Simulation summary

V2IrNiSi2 in R3m, same cell size and shape as V2CoNiSi2 | SCAN | density of states within about 0.2 eV of the Fermi level: 0.579 states/eV per atom | spin polarisation near the Fermi level: 95.52 % | largest spin moment on one atom: 0.907 μB
Ba2ZrTiSe6 in P-3m1 | GGA-PBEsol | density of states within about 0.2 eV of the Fermi level: 0.310 states/eV per atom
MoW2 in Fmmm | PW91 | density of states within about 0.2 eV of the Fermi level: 0.496 states/eV per atom
CuBe4P3 in P-6m2, at a pressure of 1 GPa | revTPSS | density of states within about 0.2 eV of the Fermi level: 0.360 states/eV per atom
CdZnSi in P-6m2, at 4 GPa | GGA-PBE | density of states within about 0.2 eV of the Fermi level: 0.363 states/eV per atom
Mn3Co3Pt2 in P-4m2, +1% uniaxial strain parallel to [001] | GGA-PBE | density of states within about 0.2 eV of the Fermi level: 1.465 states/eV per atom | spin polarisation near the Fermi level: -8.03 % | largest spin moment on one atom: 3.271 μB | energy relative to the unstrained cell: 0.460 meV/atom | uniaxial stress, positive in tension: 1.073 GPa
MnFe6Co in P4/mmm, -1.5% biaxial strain in the (001) plane | TPSS | density of states within about 0.2 eV of the Fermi level: 0.653 states/eV per atom | spin polarisation near the Fermi level: 17.90 % | largest spin moment on one atom: 2.361 μB
Ta3V in P2/m, +1.6% isotropic strain within the (001) plane | DFT-LDA | density of states within about 0.2 eV of the Fermi level: 1.487 states/eV per atom
WP in P63/mmc | r²SCAN | density of states within about 0.2 eV of the Fermi level: 0.894 states/eV per atom | energy relative to the WC type structure: 678.1 meV/atom
Cd3SnTe4 in R3m, on the lattice of SnGe3Te4 | GGA-PBEsol | density of states within about 0.2 eV of the Fermi level: 0.209 states/eV per atom
CoAgSi2 in Pmn21, same cell size and shape as CoAgGe2 | GGA-PBEsol | density of states within about 0.2 eV of the Fermi level: 0.406 states/eV per atom
ordered AlW0.5Mo0.5 in C2/m, -1% isotropic strain within the (001) plane | GGA-PBE | density of states within about 0.2 eV of the Fermi level: 0.533 states/eV per atom | mean Fermi velocity: 6.454 10⁵ m/s